Computed values

1. PdZr2P3 (P-4m2, No. 115): HSE06 calculated band gap 0.00 eV
2. CaMoN2 (P63/mmc): PBEsol (remark: doubtful: the gap is so narrow that the bands may be crossed or inverted) calculated band gap 0.03 eV
3. AlB4Sb5 (R3m, No. 160): HSE06 calculated band gap 0.00 eV
4. Ca3SrTe2S2 (Cmmm, No. 65): DD-RSH-CAM calculated band gap 3.28 eV
5. GaAl3In2As4P2 (Cm, No. 8), at 2 GPa: N12 calculated band gap 0.85 eV
6. Cu2SiS2Te (Imm2, No. 44), at 8 GPa: HSEsol calculated band gap 1.54 eV
7. AlNiPtMg (F-43m, No. 216): LDA calculated band gap 0.00 eV
8. ZnCuMg6 (I4/mmm, No. 139): mBEEF calculated band gap 0.00 eV
9. Zr3HfCN3 (Pmm2, No. 25): MS1 calculated band gap 0.00 eV
10. In2GaAlN4 (P3m1): HSE06 calculated band gap 1.55 eV
11. Co2MoW (Cmmm, No. 65), on the lattice of TaMoCo2: HSE06 calculated band gap 0.00 eV
12. GaSc4N5 (I4/m, No. 87): HSE06 calculated band gap 1.60 eV
13. NbRh2Al (P4/mmm), on the lattice of MoRh2Al: HSE06 calculated band gap 0.00 eV
14. CuMo (P21/m, No. 11), on the lattice of MoAg: MS-PBEl calculated band gap 0.00 eV
15. TaMg2O3 (P-3m1, No. 164): HSE12 (remark: doubtful: a missing or small moment may come from starting with too little spin, or none) calculated band gap 0.00 eV
16. GaInSe3 (Cmc21, No. 36): rMGGAC calculated band gap 2.17 eV